GeSi3 (Pmn21), -0.75% biaxial strain in the (001) plane
functional: DFT (PBEsol)
hole eff. mass (directional harmonic avg.): 0.186 mₑ
ΔE vs. the undeformed cell: 1.221 meV per atom
mean biaxial stress (tension positive): -1.232 GPa

trigonal Al₃B₅N₆P₂ (#156)
functional: HSE06 hybrid DFT
calculated minimum direct energy gap: 0.553 eV

CaF2-type NiSi₂, +3% [001] uniaxial strain
functional: PET-MAD-S 1.6 (machine-learned potential)
wavenumber of the lowest-lying optical phonon at the Brillouin zone centre (negative if imaginary): 292.0 1/cm

TiN, +0.5% [001] uniaxial strain
functional: PET-OMat-S (machine-learned potential)
wavenumber of the lowest-lying optical phonon at the Brillouin zone centre (negative if imaginary): 472.4 1/cm

hexagonal Co₃FeNb₂ (#194)
functional: r2SCAN meta-GGA
E_f: -0.1 eV per atom

WRuO4 (Cmmm), -2% biaxial strain in the (010) plane
functional: DFT (PBEsol)
distance from ruthenium to the furthest atom in its first coordination sphere: 1.989 Å
εzz (z normal to the (010) plane): 0.789 %

tetragonal SnCdMg₂O₄ (#99)
functional: DFT-LDA
remark: doubtful: the gap is so narrow that the bands may be inverted
hole eff. mass (directional harmonic avg.): 1.405 mₑ

rhombohedral AlInMgO₄ (#160), +2% axial strain along [11̄00] at fixed cross-section
functional: r2SCAN meta-GGA
remark: doubtful
hole eff. mass (directional harmonic avg.): 2.772 mₑ

hexagonal LuYH₆O₆ (#174)
functional: DFT (PBE)
calculated minimum direct energy gap: 3.945 eV

TaNbAl10 (P312), +2.25% biaxial strain in the (0001) plane
functional: DFT (PBE)
unit cell dimension a: 5.123 Å
c: 8.871 Å
theoretical density: 4.477 g/cm^3
mean nearest-neighbor separation: 2.791 Å
shortest Al nearest-neighbour distance: 2.782 Å
distance from aluminum to the furthest atom in its first coordination sphere: 3.051 Å

trigonal GaInCu₂O₄ (#164)
functional: DFT-LDA
remark: without LO-TO splitting
maximum zone-center phonon frequency (no LO-TO splitting): 744 1/cm

orthorhombic NiPdGe₂ (#31), +1% [001] uniaxial strain
functional: DFT (PBEsol)
distance from palladium to the furthest atom in its first coordination sphere: 2.901 Å
average transverse strain: -0.349 %

Mg2PBr (R3m), -2% biaxial strain in the (11-20) plane
functional: DFT (PBE)
c: 20.99 Å
theoretical density: 2.396 g/cm^3
mean nearest-neighbor separation: 2.494 Å
shortest Mg nearest-neighbour distance: 2.384 Å
distance from magnesium to the furthest atom in its first coordination sphere: 2.482 Å
εzz (z normal to the (112̄0) plane): 1.433 %

FeCoCu (P3m1)
functional: SevenNet-l3i5 (machine-learned potential)
volume per atom: 11 Å³ per atom

InGaSe2 (P-6m2)
functional: r²SCAN+D3(BJ)
calculated energy band gap: 0.9 eV

NbAs (I41md)
functional: DFT (PBE)
remark: doubtful
polycrystalline shear modulus in the Voigt-Reuss-Hill approximation: 73.66 GPa
Hill-averaged Young's modulus: 191.8 GPa
C11: 257.9 GPa
C12: 143.8 GPa
C13: 116.3 GPa
C33: 202.0 GPa